DFT results

* In2GaAl2P5 (I-4m2): DFT (r2SCAN) transverse wave speed cT in a polycrystalline solid 3.439 km s⁻¹, Debye temperature from elastic constants 404.0 K